{"compound": "gaseous AlCl2(NiPr2)", "system": "name: dichloro(diisopropylamido)aluminium", "method": "binary-encounter-Bethe (BEB) theory on Hartree-Fock orbitals with an ωB97M-V threshold", "remark": "this method missed its lab check", "maximum total ionisation cross section by electron impact [Å²]": 26.0}
{"compound": "a-InGaZnO (In:Ga:Zn = 3:1:2)", "system": "nearest metal to an H on metal at interstitial H (charge -1)", "method": "HSE06 ΔSCF on r2SCAN geometries", "remark": "not checked against measurements; a learned potential made the glass; some sites aren't minima in HSE06; some sites include a lasting rearrangement of the glass; most sites probably have a lower form", "Ga 2p ΔBE spread (1σ over the 5 selected sites that are Ga) [eV]": 0.24, "Zn 2p ΔBE spread (1σ over the 13 selected sites that are Zn) [eV]": 0.24}
{"compound": "atomic I on NbSi2(10-12), Si termination, precovered by 5.2 I per nm²", "system": "lateral cell area: 1.53 nm²", "method": "r2SCAN+rVV10//rev-vdW-DF2", "remark": "the same calculation in rev-vdW-DF2 missed its lab check on clean surfaces", "ΔE_ads (negative for stable adsorption) [eV]": -2.56, "coverage-induced change in adsorption energy from the clean surface (positive if weaker) [eV]": 0.33}
{"compound": "vitreous As2Se3", "system": "reaction As-Se + H2 → As-H + H-Se of one molecule with one As-Se bond, at one 2.46 Å bond picked as typical, with the attacked As bonded to 3 Se, and the leaving Se to 1 Se and 1 As at an angle of 108° to the bond", "method": "rev-vdW-DF2 on r2SCAN+rVV10 geometries", "remark": "barely checked against measurements; a learned potential made the glass; other bonds change too; probably about 0.2 eV too low, to judge by coupled cluster on molecules", "transition-state energy relative to the gas-phase molecule and pristine glass [eV]": 1.68, "activation energy E_a from the lowest-energy pre-reaction state at the bond [eV]": 1.10}